* cadmium mercury zinc sulfide CdHgZn3S5 (space group R3m): Stillinger-Weber (force field) compression modulus 84 GPa
* Al4Sb3Bi (space group Pmm2): PBE+D3(BJ) compression modulus 52 GPa
* sodium tantalum niobium oxide Na2TaNbO6 (space group C2): SevenNet-l3i5 (machine-learned potential) compression modulus 68 GPa
* Pt10In2AsP (space group Pmmm): PET-OMat-S (machine-learned potential) compression modulus 191 GPa
* CaY2Te2Se2 (space group P2/m): PET-OMat-S (machine-learned potential) compression modulus 36 GPa
* Cd2NF (space group R-3m): PET-MAD-S 1.6 (machine-learned potential) compression modulus 98 GPa
* lithium zinc cadmium arsenide Li4ZnCd3As4 (space group P-43m): GGA-PBE compression modulus 46 GPa
* NbWSe2Te2 (space group P-6m2): rev-vdW-DF2 compression modulus 44 GPa
* PbSbAsO6 (space group P312): SevenNet-0 (machine-learned potential) compression modulus 95 GPa
* BaSrZrTiO6 (space group F-43m): PBE+U compression modulus 155 GPa
* lead aluminum gallium oxide Pb2Al3GaO8 (space group P1): SevenNet-l3i5 (machine-learned potential) compression modulus 62 GPa
* scandium aluminum nitride Sc3AlN4 (space group Pm-3m): RPBE compression modulus 192 GPa
* spinel CdAl2S4 (space group Fd-3m): PET-OMat-S (machine-learned potential) compression modulus 80 GPa [expt.: CdAl2S4 (tetragonal, I-4): bulk modulus 44.6 GPa]
* Ta2Nb2PN3 (space group C2): PET-MAD-S 1.6 (machine-learned potential) compression modulus 267 GPa
* SnSiGeC3 (space group Cm): SevenNet-0 (machine-learned potential) compression modulus 170 GPa
* In4P3Sb (space group P-43m): GFN1-xTB (tight binding) compression modulus 62 GPa